DFT results

r²SCAN run on zirconia (space group P42/nmc), Mn interstitial defect (remark: a lower state may be missing) finished: number of singly occupied orbitals in the -1 charge state = 2